Computed values

## NiMn3P4 (Pm)
MACE-MPA-0 (machine-learned potential) results
volume: 11.4 Å³/atom

## NbPt2Pd6 (C2/m)
r2SCAN results
volume: 15.2 Å³/atom

## Au2InSb (Pmmn)
MACE-MPA-0 (machine-learned potential) results
volume: 23.8 Å³/atom

## Cu4Au (I4/m)
PBEsol results
volume: 12.5 Å³/atom

## Mg2Ge3O8 (C2/m)
MACE-MPA-0+D3(BJ) (machine-learned potential) results
volume: 10.5 Å³/atom

## MgLiCl2Br (P2_1/m)
r2SCAN results
volume: 22.5 Å³/atom

## CoNi3Cu6 (C2)
EAM (force field) results
volume: 11.5 Å³/atom

## Ba2Cu2SSe2 (P-1)
r2SCAN results
volume: 24.5 Å³/atom

## Hf4NO (P21/c)
SevenNet-0 (machine-learned potential) results
volume: 15.3 Å³/atom

## Sn3PbTe2Se2 (Cmmm)
PBEsol results
volume: 29.4 Å³/atom

## ZnNaK2F6 (Fm-3m)
r2SCAN results
volume: 14.1 Å³/atom

## Ta4W5 (I4/mmm)
HSE06 results
volume: 16.7 Å³/atom

## Pb6S2Te3Se (Cm)
HISS results
volume: 30.8 Å³/atom

## In4AlP2Sb3 (Imm2)
r2SCAN results
volume: 29.9 Å³/atom

## Al2CuAu7 (I4/mmm)
r2SCAN results
volume: 17.5 Å³/atom

## SnSc7GeTe2 (Cm)
PBEsol results
volume: 22.5 Å³/atom